DFT results

VCr4Mo2 in C2/m
functional: BEEF-vdW
volume: 13.1 Å³ per atom

Ag2VPO6 in C2/m
functional: DFT-PBEsol
theoretical widest gap near the Fermi level: 1.430 eV
theoretical gap between filled and empty levels: 1.430 eV

MgAu3Cu in C2/c, Li_Mg, 1 in 6
functional: hybrid DFT (HSE06)
substitution energy: 0.25 eV

ordered MoS0.5Se0.75Te0.75 in P1, neutral V_Mo (next to 2 S, 1 Se and 3 Te), 24-atom cell
functional: r²SCAN+rVV10
mean outward shift of the defect site's first shell of neighbours: 0.034 Å
largest shift of a host atom: 0.436 Å

LaAg8Zn4 in I4/mmm, Mg substituting for Ag (12-fold site), 12.5% Mg
functional: DFT (LDA)
density of states within about 0.4 eV of the Fermi level: 0.407 states/eV per atom

InGaS3 in P61
functional: DFT (LDA)
remark: doubtful: it includes the strain energy of another functional's geometry
formation energy: -0.71 eV per atom

W2VReS8 in Imm2
functional: r²SCAN+rVV10
lattice constant a: 3.143 Å
lattice constant b: 24.83 Å
lattice constant c: 5.453 Å

Pt6CuIn in P4/mmm, neutral V_Pt (next to 4 Cu and 8 Pt), 32-atom cell, from the pure elements
functional: hybrid DFT (HSE06)
remark: doubtful: it includes the strain energy of another functional's geometry
formation energy: 1.87 eV

PdSe2 in Pa-3, As substituting for Pd, 1 in 8
functional: DFT-PBEsol
substitution energy: 1.32 eV

LISe (LiInSe2) in R-3m, (10-10) slab, 7.9 Å film
functional: DFT-PBEsol
mean distance to the nearest neighbour: 2.593 Å
distance between the film's outermost nuclei: 7.389 Å
shortest distance between two atoms: 2.449 Å

FePt6Cu in P4/mmm, Co_Fe, 1 in 4
functional: DFT (r2SCAN)
density of states within about 0.4 eV of the Fermi level: 0.785 states/eV per atom
spin polarisation near the Fermi level: -5.87 %
net spin moment of the cell: 16.98 μB
largest spin moment on one atom: 3.559 μB

Ti3Se4 in P63/m, N substituting for Se (6-fold site), 1 in 16
functional: DFT (r2SCAN)
lattice constant a: 9.785 Å
lattice constant c: 3.526 Å
mean distance from the doped site to its 6 nearest neighbours: 2.263 Å
change in volume per atom: -3.647 %